Q: What does r2SCAN ΔSCF on r2SCAN+rVV10 geometries give for a surface Hf atom (bonded to 6 O, and to O of the adsorbate; 1.6 Å below the adsorbate-free surface's top heavy atom; one of 2 alike) beside the adsorbed product of the step O-H* + Si(nPr)(OMe)3 → O-Si(nPr)(OMe)2* + MeOH on monoclinic HfO2(-111) hydroxylated to 2.3 bridged and 2.3 terminal OH groups/nm² (coverage 0.76 per nm²) (remark: its lab check passed, but had no case like this; its calibration, in a metal, may not carry over; the product may have lower forms; less sure for a transition metal in a compound)?
A: The binding energy E_b of the hafnium 4f7/2 level with respect to the vacuum level of the surface without adsorbates (calibrated to one measured line) is 21.47 eV.